DFT results

r2SCAN+rVV10 gives the BF$_3$/monoclinic ZrO$_2$(-111) adsorption system, bare surface (adsorbed as the whole molecule, 0.75 per square nanometre) a net Bader charge on the adsorbate of -0.03 e and a vacuum level shift on adsorption of 0.59 eV. HISS predicts that an O vacancy with added S near the interface of amorphous Al2O3 on amorphous InGaZnO4 (1.5 Å into the amorphous InGaZnO4 from interface 1) (remark: one site in one model; the same calculation in HSE06 missed its lab check) has a transition level above valence band of amorphous InGaZnO4 (+2/0) of 2.44 eV. r2SCAN predicts that $\mathrm{Ge_{i}}$ in bixbyite indium(III) oxide in #206 (most stable configuration on the diffusion path) (remark: a rival form or path lies close; not checked against measurements) has a relaxation volume (charge +2, Fermi level at the valence band top) of 16.9 Å³ and a relaxation volume (charge +2, Fermi level at the conduction band bottom) of 27.7 Å³. r2SCAN + Landauer transport gives interstitial-site S at the 70° asymmetric boundary joining (10 -6 -4 1) and (8 -6 -2 -9) grain surfaces in Ru (hcp) (site at rank 69 of 76 in descending stability according to a machine-learned interatomic potential, solute atoms per area 0.99 nm⁻²) (remark: this method missed its lab check on pure metals' clean boundaries) a specific resistance added to the clean boundary's of 0.133 fΩ m², a specific resistance of 0.892 fΩ m², a mean electron reflection probability (incident from the (10 -6 -4 1) grain) of 55.8 %, a mean electron reflection probability (incident from the (8 -6 -2 -9) grain) of 61.1 % and a Landauer conductance per area of 0.6554 ×10¹⁵ S/m². rev-vdW-DF2 gives Bi-doped Cu(111)/bilayer graphene coincidence interface (one solute in every 0.66 nm², 12:13 surface cells coincident, 16.1° twist, graphene lattice strained by -1.5% and -1.5%) (remark: the same calculation in r2SCAN missed its lab check; an idealized interface, with no sites tried inside the graphene) a Rice-Wang change in the work of separation per solute atom (negative if embrittling) (solute on the graphene fracture surface) of 2.88 eV. rev-vdW-DF2 gives the saddle point for O migration into the Rh(111) surface (the most weakly bound atom of an adsorbed layer of 10.6 O atoms/nm² (6 per cell), with the others left on the surface, between its most stable site up to 2.15 Å deep and that 2.15 to 4.3 Å deep) a vibrational frequency of O in the fixed host (lower of two modes across the path) of 601 cm⁻¹ and a vibrational frequency of O in the fixed host (higher of two modes across the path) of 735 cm⁻¹. LDA predicts that rutile TiO$_2$ codoped with 2 La_Ti and 1 W_Ti per 8 f.u. (space group P1, lowest-energy configuration sampled, fully relaxed at zero pressure, a ≤ b in the parent rutile frame) (remark: the same calculation in PBEsol on the r2SCAN+rVV10 structure missed its lab check; the rutile cell is partly reconstructed) has an optical permittivity along a of 5.16, an optical permittivity along b of 5.04 and an optical permittivity along c of 5.43. ωB97M-V//PBE0-D3(BJ) predicts that the gas-phase reaction Si(CF3)Cl3 → Si(CF3)Cl2 + Cl has a bond dissociation enthalpy at 298 K of 468.2 kJ/mol, a Gibbs energy of reaction at 298 K and 1 bar of 423 kJ/mol, a Gibbs energy of reaction at 500 K and 1 bar of 392 kJ/mol and a Gibbs energy of reaction at 700 K and 1 bar of 361 kJ/mol. ωB97M-V/SMD//B3LYP-D4 gives the second intermediate in the aqueous cleavage of the Si-Ge bond of SiH2(GeH3)-GeH3 (a cluster model of SiGe) by OH⁻ with N(CH3)4⁺ (3 further explicit waters, etchant at 1 mol/L, its parts already together, associative path; at this point: with the bond broken and a new group on the center) an intrinsic atomic orbital charge on the central Si of 0.89 e, an intrinsic atomic orbital charge on the leaving Ge of -0.43 e and a Si-O Wiberg bond order (new bond) of 0.76. r2SCAN gives a Ga atom (bonded to 4 O at 1.85 to 1.88 Å) in amorphous In-Ga-Zn oxide (In:Ga:Zn = 3:1:2) (defect-free, quenched sample 1) (remark: such values missed their lab check; a learned potential made the glass) a quadrupole coupling C_Q of ⁷¹Ga of 13.9 MHz and a field-gradient asymmetry η of 0.76. r2SCAN gives an In atom (bonded to 6 O; 3.87 Å from the defect) at interstitial H (charge -1; as H on metal; nearest metals Ga at 1.6 Å, In at 2.5 Å, Ga at 3.0 Å, Ga at 3.2 Å and Ga at 3.5 Å) in amorphous In-Ga-O with In:Ga = 1:5 (remark: such values missed their lab check, which had only other elements; a learned potential made the glass; usually not the lowest form at this charge) a quadrupole coupling C_Q of ¹¹⁵In of 155 MHz and a field-gradient asymmetry η of 0.66. RPBE gives nickel monoaluminide in #221 ((100) biaxial tension, equal in-plane strains, zero out-of-plane normal stress) (remark: past the first instability in r2SCAN) a mean in-plane true stress (at 20% biaxial strain) of 24.5 GPa, a mean in-plane true stress (at 22% biaxial strain) of 25.0 GPa, a mean in-plane true stress (at 24% biaxial strain) of 25.1 GPa, a mean in-plane true stress (at 26% biaxial strain) of 25.0 GPa, a mean in-plane true stress (at 28% biaxial strain) of 24.7 GPa and a mean in-plane true stress (at 30% biaxial strain) of 24.2 GPa. rev-vdW-DF2 predicts that the surface reaction Ti(NH$_2$)I_ads → Ti(NH)I_ads + H_ads on TiN(100), N/Ti termination (remark: this method missed its lab check; the barrier may be too low, as DFT didn't follow the whole path) has an activation barrier from the adsorbed reactant of 0.78 eV. HSE06-D3(BJ)//r2SCAN+rVV10 predicts that the reaction [C2H3O2]* + WF6 → F* + [C2H3O2]WF5 at a full inhibitor layer of acetic acid (bound by AcOH + NH2* → C2H3O2* + NH3; 4.3 per nm²) on amorphous Si3N4 with 4.3 NH2 and 4.3 NH per nm² (1.16 nm² cell) (remark: not checked against measurements; its edge-sharing tetrahedra may be unusually reactive; one patch of a glass that a learned potential made; the slab has a lower form) has a reaction energy (from the separated reactants to the separated products) of 0.14 eV. r2SCAN predicts that wurtzite AlN with 4.17% B and 4.17% Lu on the cation sublattice (single-domain, fully relaxed Al$_{44}$B$_2$Lu$_2$N$_{48}$ supercell, one special quasi-random structure) (remark: not checked against measurements) has a piezoelectric constant e33 of 1.47 C/m², a piezoelectric constant e31 of -0.55 C/m², a piezoelectric constant e15 of -0.27 C/m² and a piezoelectric constant e31,f of a clamped film of -1.00 C/m². r2SCAN on HSE06 geometries predicts that $\mathrm{F_{i}}$-$\mathrm{V_{Ge}}$ in diamond-cubic germanium in #227 (at the measured lattice, charge -2, spin 1/2, about C1 symmetry, nucleus: Ge with 4 Ge at 2.45 to 2.46 Å, 2.46 Å from the atom with the most spin) (remark: probably depends on the cell's size; sensitive to the k-mesh; the isotropic part lacks core polarization) has an isotropic ⁷³Ge hyperfine coupling a of -12.0 MHz and an axial ⁷³Ge hyperfine coupling b (A∥ = a + 2b) of -1.82 MHz. HSE06 ΔSCF on r2SCAN+rVV10 geometries gives a surface Y atom (bonded to 5 O, and to S of the adsorbate; 1.5 Å below the adsorbate-free surface's top heavy atom; one of 3 alike) beside the adsorbed product of the step OH* + EtSH → SEt* + H2O on hydroxylated cubic bixbyite Y$_2$O$_3$(111) (3.1 bridging OH/nm²) (adsorbate coverage of 0.52 per nm²) (remark: its lab check passed, but had no case like this; its calibration, in a metal, may not carry over; the product may have lower forms; less sure for a transition metal in a compound) a core-level Y 3d5/2 binding energy (from the vacuum level of the adsorbate-free surface, calibrated to one measured line) of 160.26 eV. r2SCAN+rVV10 gives a free-standing (0001) film of 6 cation layers cut from hexagonal (P-3m1) La2O3 (orientation given in the axes of a 3.9 × 3.9 × 6.1 Å cell, both faces clean) (remark: not checked against measurements) a spacing between cation layers 1 and 2 (counted from the surface, mean of both faces) of 2.985 Å, a spacing between cation layers 2 and 3 (counted from the surface, mean of both faces) of 3.096 Å and a spacing between cation layers 3 and 4 (counted from the surface, mean of both faces) of 2.977 Å. r2SCAN predicts that a Zn atom (neighbours O at 1.88, 1.99, 2.05 and 2.10 Å; nearest metal Ga at 2.92 Å; 3.76 Å from the defect) at interstitial H (charge +1; as a hydroxyl; nearest metals Ga at 2.4 Å, Ga at 2.4 Å, Ga at 2.7 Å, Ga at 2.8 Å and Ga at 3.2 Å) in amorphous oxide with a metal composition of In:Ga:Zn = 1:2:1 (remark: such values missed their lab check; a learned potential made the glass; includes a lasting rearrangement of the glass) has a quadrupole coupling C_Q of ⁶⁷Zn of -22.6 MHz and a field-gradient asymmetry η of 0.82. rev-vdW-DF2 predicts that the reaction H2* → 2 H* on Si-terminated tetragonal MoSi2(112) precovered with 16.9 Si per nm² (1.24 nm² surface supercell) (remark: this method missed its lab check on clean surfaces' barriers; the surface itself rearranges; the layer rearranges into a lower form than its reference; the layer has a lower arrangement that the search missed; counts from the reactant's rearranged layer) has an activation barrier from the adsorbed reactant of 0.76 eV and a reverse activation barrier from the separately adsorbed products of 2.08 eV. HSE06 ΔSCF on r2SCAN+rVV10 geometries predicts that a C atom (in C4H10Al; bonded to 2 H, C and Al; C-C 1.53 Å, C-Al 1.97 Å) of reacted AlEt3 (split into C4H10Al (on O) and C2H5 (on Ga)) on clean a-InGaZnO$_4$ slab (adsorbate coverage of 0.86 per nm²) (remark: not checked against measurements; one small patch, and a learned potential made the glass; other products may be lower) has a core-level C 1s binding-energy shift (relative to C bonded to 2 H, C and Al in gaseous AlEt3) of -0.65 eV. optB88-vdW//r2SCAN+rVV10 predicts that H2O adsorbed on a full inhibitor layer of acetylacetone (enol) (bound by Hacac → C5H7O2* + ½ H2; 2.7 per nm²) on bare W(110) (1.48 nm² cell) (remark: r2SCAN+rVV10 missed its lab check on layers' densities and losses) has a molecular adsorption energy (negative if bound) of -0.27 eV. ωB97X-D3(BJ) predicts that gaseous AlCl2(dmp)⁺ (doublet, cation of: dichloro(3-dimethylaminopropyl)aluminium) has a Hirshfeld charge on the Al atom of 0.50 e, a Hirshfeld charge on each Cl atom of -0.14 e, a Hirshfeld charge on the 3-dimethylaminopropyl ligand of 0.78 e, a Hirshfeld spin population on the Al atom of 0.12, a Hirshfeld spin population on each Cl atom of 0.03 and a Hirshfeld spin population on the 3-dimethylaminopropyl ligand of 0.80. B3LYP-D4/C-PCM predicts that the first intermediate in the aqueous cleavage of the Si-N bond of Si(SiH3)(NH2)2-NHSiH3 (a cluster model of silicon-rich nitride) by HF with H3O⁺ (3 further explicit waters, etchant at 1 mol/L, its parts already together, associative path; at this point: adduct) has a Si-N distance (bond to the leaving group) of 1.716 Å, a Si-F distance (new bond) of 1.727 Å and an angle between the new bond and the bond to the leaving group of 92 degrees. PBEsol + Boltzmann transport with a constant mean free path predicts that LaPd$_5$ in #191 (after r2SCAN structural relaxation) (remark: not checked against measurements) has a transverse orbital magnetoresistance Δρ/ρ (averaged over three axes, with field times mean free path at 100 T nm) of 3.9 %, a transverse orbital magnetoresistance Δρ/ρ (averaged over three axes, with field times mean free path at 1000 T nm) of 68 %, a longitudinal orbital magnetoresistance Δρ/ρ (averaged over three axes, with field times mean free path at 100 T nm) of 1.9 % and a longitudinal orbital magnetoresistance Δρ/ρ (averaged over three axes, with field times mean free path at 1000 T nm) of 25 %. optB88-vdW//rev-vdW-DF2 gives the surface reaction SiH$_2$I$_2$_ads → SiHI$_2$_ads + H_ads on CoSi(100), Co/Si termination (remark: the same calculation in rev-vdW-DF2 missed its lab check; it probably has a faster way to split; an earlier saddle may be higher) an energy of the transition state relative to the gas-phase reactant of -1.84 eV. rev-vdW-DF2 gives the reaction Hf(N(CH3)2)2(NH3)* → Hf(N(CH3)2)2(NH2)* + H* on Hf/N-terminated HfN(100) (remark: this method missed its lab check; the program warned about an electronic state; the barrier may be too low, as DFT didn't follow the whole path) an activation barrier from the adsorbed reactant of 0.49 eV. scalar-relativistic LDA predicts that an isolated neutral Na–V atom pair (lowest electronic state found, head-on collision, vs. center-of-mass energy) (remark: not checked against measurements) has a distance of closest approach (at 1000 eV) of 0.4101 Å and a distance of closest approach (at 3000 eV) of 0.2573 Å. HSE06 ΔSCF on r2SCAN+rVV10 geometries gives a surface Hf atom (bonded to 6 O, and to Cl of the adsorbate; 1.9 Å below the adsorbate-free surface's top heavy atom) beside intact adsorbed HCl on hydroxylated monoclinic HfO$_2$ (-111) facet with 2.3 terminal OH and 2.3 μ-OH groups per nm² (adsorbate coverage of 0.76 per nm²) (remark: its lab check passed, but had no case like this; at best metastable, as a reacted form is lower; less sure for a transition metal in a compound) a core-level Hf 4f7/2 binding-energy shift (relative to the substrate's own line) of 0.24 eV. r2SCAN gives an In atom (bonded to 5 O; 3.53 Å from the defect) at an O vacancy holding one H (charge +1; as H on metal; the missing O was bonded to 2 In and 1 Ga; nearest metals In at 2.0 Å, In at 2.2 Å, Ga at 2.9 Å, In at 3.3 Å and In at 3.9 Å) in amorphous In-Ga-Zn oxide (In:Ga:Zn = 4:1:1) (remark: such values missed their lab check, which had only other elements; a learned potential made the glass; includes a lasting rearrangement of the glass) a quadrupole coupling C_Q of ¹¹⁵In of 255 MHz and a field-gradient asymmetry η of 0.71. PBEsol gives YRu$_4$Sn$_6$ in #121 (after r2SCAN structural relaxation) a mean Fermi velocity of 1.79 ×10⁵ m/s. r2SCAN gives $\mathrm{Si_{i}}$-$\mathrm{Bi_{Si}}$ in diamond cubic silicon in #227 (charge 0, Cs symmetry, atom: the defect's Si, with 4 Si and 1 Bi as neighbours) (remark: further local modes may be missing) a single-atom (Einstein) wavenumber (stiffest axis, with all other atoms held) of 380 cm-1, a single-atom (Einstein) wavenumber (middle axis, with all other atoms held) of 309 cm-1, a single-atom (Einstein) wavenumber (softest axis, with all other atoms held) of 291 cm-1 and a single-atom (Einstein) wavenumber (stiffest axis, with all other atoms held, 64-site cell, one k-point) of 379 cm-1.